(0001) surface of ruthenium carrying 1.0 F per nm² on the terrace, etch step *RuO2F + *F → RuO2F2(g) (the Ru is an adatom, and takes F from the terrace), 1.01 nm² surface cell / r2SCAN+rVV10 / ZPE correction to Ea 0.00 eV / ZPVE correction to the reaction energy to the isolated products 0.00 eV
the gas-phase dissociative ionization e⁻ + VO2Br → VOBr⁺ + O + 2 e⁻ / r2SCAN-D4//ωB97X-D3(BJ) (remark: not checked against measurements) / thermochemical onset at 0 K 14.30 eV
gas-phase dissociative electron attachment e⁻ + Cu(NHMe) → Cu + NHMe⁻ / B2GP-PLYP-D3(BJ)//ωB97X-D3(BJ) (remark: not checked against measurements) / thermochemical onset at 0 K 1.82 eV
Ge on Ga's site with added H near the interface of amorphous HfO2 on amorphous InGa3Zn2O8, 3.3 Å into the amorphous InGa3Zn2O8 from interface 1 / DFT-HSE06 (remark: one site in one model; includes a wider rearrangement of the stack; not checked against measurements) / energy required to remove the H atom to a free atom, with the Fermi level at the VBM of amorphous InGa3Zn2O8 5.63 eV / detachment energy of hydrogen as a free atom when the Fermi level lies at midgap of amorphous InGa3Zn2O8 4.20 eV / energy gain on capture of a free H atom (positive if bound), Fermi level at the a-InGa3Zn2O8 conduction band minimum 2.77 eV
the reaction CH3CH2CHCH2* → CH3CHCHCH2* + H* on Mo(110) / RPBE//rev-vdW-DF2 (remark: not checked against measurements) / ΔE of reaction with adsorbates at infinite separation -0.37 eV
amorphous InGaZnO4 film surface with an areal OH density of 6.9/nm², reaction O-[C3H9Si]* + HfCl4 → O-HfCl3* + [C3H9Si]Cl at a full inhibitor layer of (dimethylamino)trimethylsilane (bound by SiMe3(NMe2) + H* → SiC3H9* + C2H7N; 3.4 per nm²), less one molecule per cell,, 1.16 nm² supercell / r2SCAN+rVV10 (remark: one patch of a glass that a learned potential made; the slab has a lower form) / Si–Cl distance between the reacting atoms in the transition state 2.47 Å / Hf–O distance between the reacting atoms in the transition state 2.11 Å / Si–O distance between the reacting atoms in the transition state 2.38 Å / Hf–Cl distance between the reacting atoms in the transition state 2.59 Å
N2_ad → 2 N_ad on Rh(211) / harmonic transition-state theory on r2SCAN+rVV10//rev-vdW-DF2 (remark: the same calculation in rev-vdW-DF2 missed its lab check on barriers; the slab's lower magnetic state isn't used) / log10 kf(200 °C) in s⁻¹ -0.2 / log10 kf(300 °C) in s⁻¹ 1.8 / log10 kf(400 °C) in s⁻¹ 3.1 / log10 of the backward rate constant in site⁻¹ s⁻¹ at 300 °C and unit coverages -2.3 / log10 γ at 300 °C, γ = reaction probability per gas-surface collision -5.4
an isolated pair of neutral Na and I atoms, lowest electronic state found, spin-unrestricted / scalar-relativistic r2SCAN / ⟨S²⟩ at 0.2 Å 0.00 / ⟨S²⟩ at 0.25 Å 2.00 / ⟨S²⟩ at 0.3 Å 2.01 / ⟨S²⟩ at 0.35 Å 2.00 / ⟨S²⟩ at 0.4 Å 2.00 / ⟨S²⟩ at 0.45 Å 2.01
am-SiO2 with a surface concentration of 4.1 Si-CH3 moieties per nm², C atom (in a molecule with no bond to the surface; bonded to H and 2 C; one of 5 alike) of intact adsorbed aniline, adsorbate coverage of 0.69 per nm² / r2SCAN ΔSCF on r2SCAN+rVV10 geometries (remark: its lab check passed, but had no case like this; one small patch, and a learned potential made the glass) / EB(C 1s) (adsorbate-free surface E_vac = 0, calibrated to one experimental line) 288.71 eV
CdTe [F-43m], slip by 1/2[110] on (001), between atomic planes 1.64 Å apart / HSE06 on r2SCAN geometries (remark: not checked against measurements) / unstable stacking fault energy γ_usf with relaxation only normal to the slip plane 1057 mJ/m²
SiMe2(NMe2)2 adsorbed on bare β-Mo2N(001), undissociated, 0.69 molecules/nm² / rev-vdW-DF2 (remark: the surface is metastable, as it has a lower form) / closest bonding distance of adsorbate N to surface Mo 2.38 Å
a-Ga2O3 with interstitial H, 180-atom cell, configuration 5 / HSE06 (relaxed in HSE06) + transition-state theory with r2SCAN prefactors (remark: a learned potential made the glass; the activation energy is too high, to judge by measurements) / Ea of defect diffusion in charge state +1, 100–400 °C 1.38 eV / log D0 (base 10, D0 in cm²/s) from the Arrhenius relation D = D0 exp(-Ea/kT), q = +1, 100 to 400 °C -1.3
clean (110) surface of tungsten, reaction Hf(MeCp)2Me(OMe) → C14H19HfO* + H* (by C-H scission; Hf(MeCp)2Me(OMe) = methoxo(methyl)bis(methylcyclopentadienyl)hafnium) at a full inhibitor layer of acetic acid (bound by AcOH → C2H3O2* + ½ H2; 7.4 per nm²), less one molecule per cell,, 1.48 nm² supercell / r2SCAN+rVV10 (remark: not checked against measurements; an unconfirmed saddle) / apparent activation energy relative to the separated reactants 1.89 eV / ETS − EIS, with the adsorbed state as initial state (IS) 2.44 eV / ΔETS = ETS(with inhibitor) − ETS(without inhibitor), best site on each surface 4.83 eV
Ir(CH2CHCH2)(CO)2* → Ir(CH2CHCH2)(CO)* + CO* on Ir(211) / rev-vdW-DF2 (remark: this method puts whole depositions too far uphill) / ΔE of reaction with adsorbates at infinite separation -0.65 eV
amorphous oxide of In and Ga in the atomic ratio 1:5, O atom (bonded to 3 Ga at 1.86 to 2.18 Å), quenched structure 2, no defects / r2SCAN with semicore states (remark: such values missed their lab check; a learned potential made the glass) / ¹⁷O C_Q 4.89 MHz
bare C54-TiSi2(001), C atom (bonded to 3 H and C, and to Ti of the surface; one of 2 alike) of intact adsorbed GaEt3, coverage 0.64 per nm² / r2SCAN on r2SCAN+rVV10 geometries (remark: the thin slab distorts; the surface is metastable, as it has a lower form; at best metastable, as a reacted form is lower) / ground-state q_Bader(C) -0.06 e / final-state Bader charge of C, including the core-hole charge -1.12 e / gain in QTAIM electron population of the adsorbate due to the core hole (exaggerates the charge transfer) 0.43 / initial-state C 1s CLS range over like atoms (max − min) 0.06 eV